| Compound | Symmetry | Case | Theory | Average nearest-neighbour interatomic distance [angstrom] | avg. NN distance at the Ru site (12 neighbors) [angstrom] |
|---|---|---|---|---|---|
| VRu5 | No. 65 | using the VNi5 cell parameters | GGA-PBEsol | 2.451 | 2.468 |